According to DFT (r2SCAN), TaTiSi in P4/mbm has a volume of 15.7 Å³/atom.
At the DFT (r2SCAN) level, an In-for-Co substitution (InCo) in cobalt aluminum silicide Co₂AlSi₂ in P3̄m1 (substitution level 1/12) shows a substitution energy of 3.93 eV.
According to hybrid DFT (HSE06), the (100) surface of PdCuAsO in P4/nmm (d_slab = 3.9 Å) (remark: doubtful) has a work function of 5.10 eV.
According to DFT-PBEsol, the (110) surface of Hf-Mn-Fe compound Hf₄MnFe₃ in P4/mmm (d_slab = 4.4 Å) has a net magnetic moment of 0.51 μB/atom.
At the r2SCAN+D3(BJ) level, Mg substituting for Nb in 1T-NbS2 in P-3m1 (11.1% Mg) shows a lattice constant a of 3.415 Å, a lattice constant c of 5.838 Å, a mean distance from the doped site to its 6 nearest neighbours of 2.529 Å and a change in volume per atom of 2.076 %.
At the DFT-PBEsol level, As substituting for P in Rh4SiP in R-3m (1 in 4) shows a density of states within about 0.4 eV of the Fermi level of 0.576 states/eV per atom.
According to DFT (r2SCAN), Zn2Au10Ga9Sb9 in Cm (middle pair) has a shortest distance between the two Zn atoms of 4.539 Å.
According to DFT (r2SCAN), K₂Rb₃AuO₂Te in Pmm2 has an elastic Debye temperature of 172.1 K.
According to DFT-PBEsol, InAlGa2P3Sb in Pm has a formation energy of -0.24 eV/atom.
According to DD-RSH-CAM, a Pb-for-Si substitution (PbSi) in orthorhombic silicon disulfide (25% Pb substitution) has a computed widest gap near the Fermi level of 3.373 eV and a computed gap between filled and empty levels of 3.373 eV.
At the hybrid DFT (HSE06) level, a neutral In-on-Sc antisite defect (InSc) (site 3 of 6) in yttrium scandium indium nitride YSc₆InN₈ in R3m (48 atoms/cell) shows a computed widest gap near the Fermi level of 1.466 eV and a computed gap between filled and empty levels of 1.466 eV.
According to DFT (r2SCAN), a neutral C interstitial (Cᵢ) in delafossite PdCoO₂ in R3̄m (28 atoms/cell) has a largest shift of a host atom of 0.183 Å.
According to hybrid DFT (HSE06), the (010) surface of Ti2TaMo6 in C2/m (19.8 Å film) (remark: doubtful: it includes the strain energy of another functional's geometry) has a surface energy of 3.07 J/m2.
According to DFT-PBEsol, the (010) surface of lithium iron aluminum oxide LiFeAl₂O₆ in C2/m (d_slab = 4.2 Å) (remark: not the ground state) has an ionization energy of 6.04 eV.
According to DFT-PBEsol, the Y-Sc-Ir-Zn compound YScIrZn in F4̄3m has a formation energy of -0.61 eV/atom.
According to GAM, the (001) surface of ScVO3 in Pnma (10.0 Å film) (remark: doubtful: it includes the strain energy of another functional's geometry) has a surface energy of 1.20 J/m2.